DFT results

compound; system; functional; remark; Si 2p3/2 core-level binding energy (CLBE, from the surface's pre-adsorption vacuum level, aligned to one measured peak) [eV]
amorphous InGaZnO4 with 6.9 OH per nm²; "Si atom (in Cl4HOSi2; bonded to O, Cl and Si, and to O of the surface) of the adsorbed product of the step O-Si(SiCl3)Cl2* + H2O → O-Si(SiCl3)Cl(OH)* + HCl (earlier: Si2Cl6 binds at O-H and loses Cl as HCl; SiCl3 = trichlorosilyl), coverage 0.86 per nm²"; HSE06 ΔSCF on r2SCAN+rVV10 geometries; "its lab check passed, but had no case like this; one small patch, and a learned potential made the glass; the surface is metastable, as it has a lower form; the product may have lower forms"; 106.91